Computed values

Formula & Space group & Case & expt. & Method & Remark & Result \\
\hline
LiCr$_3$O$_8$ & Pnnm & neutral interstitial O, 48-atom cell, from the pure elements & - & DFT-PBEsol & not the ground state & formation energy 1.36 eV \\
gray As & R-3m & (11-20) surface, 5.7 Å film & As (R-3m): work function 4.72 eV (photoelectric) & DFT-PBE & - & work function 4.73 eV \\
WMoSe4 & P-6m2 & neutral Se-on-W antisite, 24-atom cell, from the pure elements & - & r²SCAN+D3(BJ) & - & formation energy 5.16 eV \\
(110)-oriented zinc-blende CuBr surface & - & 12.1 Å film & bulk CuBr (cubic (Td), F-43m): band gap 3.08 eV (single crystal, direct) & PBE+D3 & - & calculated smallest direct gap 1.467 eV \\
(001)-oriented CoCu$_2$ surface & I4/mmm & 11.2 Å film & - & RPBE & doubtful: it includes the strain energy of another functional's geometry & surface energy 1.28 J/m² \\
ordered Sn$_{0.5}$Ge$_{0.5}$STe$_{0.25}$Se$_{0.75}$ & - & atomically thin sheet & - & DFT-PBE & - & formation energy -0.22 eV per atom \\
(111)-oriented vacancy-ordered double perovskite Rb$_2$PdCl$_6$ surface & Fm$\bar{3}$m & 22.7 Å film & - & vdW-DF & - & ionization energy 6.53 eV \\
(100)-oriented TlSe-type TlInTe$_2$ surface & - & 12.6 Å film & - & DFT-r2SCAN & - & ionization energy 5.60 eV \\